First-principles data

* SiH2I2* scission to SiHI2* + H* on Si-terminated RhSi (011) (MnP structure type, axis convention b < a < c) precovered by 10.1 F nm⁻², supercell area of 1.58 nm²: rev-vdW-DF2 (remark: this method missed its lab check on clean surfaces' barriers; the layer has a lower arrangement that the search missed; the barrier may be too high, as the path starts above the reactants' lowest state; the surface itself rearranges; counts from the reactant's rearranged layer; the top may be too high, as its layer is in a higher form than the reactant's; may include a further rebuilding of the surface; the clean surface's value is doubtful) energy of the transition state less that on the clean surface, both relative to the gas 1.60 eV
* the reaction CH3OH* → CH2OH* + H* on Mo(110) precovered with 1.7 C6H6 per nm², 1.75 nm² cell: RPBE//rev-vdW-DF2 (remark: the clean surface's cell may differ in width) energy of the transition state less that on the clean surface, both relative to the gas 0.27 eV
* reaction Ru(C2H5)Cp(CO)2* + O* → Ru(C2H5)(CO)2* + cyclo[CH(O)CHCHCHCH]* on Ru(0001) precovered with 5.0 O per nm², supercell area of 1.59 nm²: rev-vdW-DF2 (remark: this method missed its lab check on clean surfaces' barriers; the barrier may be too high, as the path starts above the reactants' lowest state; only an estimate, as no saddle converged; the clean surface's cell may differ in width; the clean surface's value is doubtful) energy of the transition state less that on the clean surface, both relative to the gas 1.31 eV
* the reaction MoF6* → MoF5* + F* on Si-terminated tetragonal MoSi2(112) precovered with 3.2 N(CH3)2 per nm², 1.24 nm² cell: rev-vdW-DF2 (remark: this method missed its lab check on clean surfaces' barriers; the saddle is mainly another motion than the bond's breaking; the clean surface's value is doubtful; it binds differently on the clean surface) energy of the transition state less that on the clean surface, both relative to the gas 0.11 eV
* reaction CoCp(CO)2* → Co(cyclo[CCHCHCHCH])(CO)2* + H* on Co/Si-terminated CoSi(100) precovered with 20.5 Co per nm², supercell area of 1.56 nm²: rev-vdW-DF2 (remark: this method missed its lab check on clean surfaces' barriers; it binds differently on the clean surface) energy of the transition state less that on the clean surface, both relative to the gas -0.69 eV
* the reaction CH3OH* → CH3* + OH* on Rh(111) precovered with 3.0 CH2CHCH2 per nm², 1.01 nm² cell: RPBE//rev-vdW-DF2 (remark: a lower path, on which other bonds change too, may exist; it binds differently on the clean surface) energy of the transition state less that on the clean surface, both relative to the gas 0.62 eV
* hydrogen loss from adsorbed Si3H8 (Si3H8* → SiH3SiH2SiH2* + H*) on the Si-terminated C54-TiSi2(111) slab carrying 3.7 preadsorbed N(CH3)2/nm², supercell area of 1.36 nm²: optB88-vdW//rev-vdW-DF2 (remark: the same calculation in rev-vdW-DF2 missed its lab check on clean surfaces' barriers; the surface itself rearranges; the layer rearranges into a higher form than its reference, and a lower one may exist; it binds differently on the clean surface) energy of the transition state less that on the clean surface, both relative to the gas 1.01 eV
* the reaction IrCp(CO)2* → IrCp(CO)* + CO* on Ir(111) precovered with 7.4 O per nm², 1.61 nm² cell: RPBE//rev-vdW-DF2 (remark: it binds differently on the clean surface) energy of the transition state less that on the clean surface, both relative to the gas 1.20 eV
* reaction SiH2Cl2* → SiH2Cl* + Cl* on Si-terminated IrSi(011) (axes b < a < c) precovered with 8.9 Cl per nm², supercell area of 1.57 nm²: rev-vdW-DF2 (remark: this method missed its lab check on clean surfaces' barriers; the layer rearranges into a higher form than its reference, and a lower one may exist; the clean surface's value is doubtful) energy of the transition state less that on the clean surface, both relative to the gas 0.85 eV
* reaction Ru(tmm)(CO)3* → Ru(CH2C(CH)CH2)(CO)3* + H* on Al-terminated RuAl(100) precovered with 14.9 Al per nm², 1.61 nm² cell, tmm: trimethylenemethane: RPBE//rev-vdW-DF2 (remark: the surface itself rearranges; the layer is metastable; a lower path, on which other bonds change too, may exist; it binds differently on the clean surface) energy of the transition state less that on the clean surface, both relative to the gas 0.01 eV
* elementary step Ni(CH2CHCH2)2* → Ni(CH2CHCH2)(CH2CCH2)* + H* on the Si termination of NiSi2(111) at 7.8 nm⁻² Cl precoverage, supercell area of 1.15 nm²: rev-vdW-DF2 (remark: this method missed its lab check on clean surfaces' barriers; the surface itself rearranges; the layer rearranges into a higher form than its reference, and a lower one may exist; it binds differently on the clean surface) energy of the transition state less that on the clean surface, both relative to the gas 3.37 eV
* SiH2I2* → SiHI2* + H* step on Si-terminated TaSi2(10-12) at a CH3 precoverage of 7.9 nm⁻², supercell area of 1.53 nm²: r2SCAN+rVV10//rev-vdW-DF2 (remark: the same calculation in rev-vdW-DF2 missed its lab check on clean surfaces' barriers; the layer has a lower arrangement that the search missed; the surface itself rearranges; the saddle is mainly another motion than the bond's breaking; it binds differently on the clean surface; the clean surface's value is doubtful) energy of the transition state less that on the clean surface, both relative to the gas 1.21 eV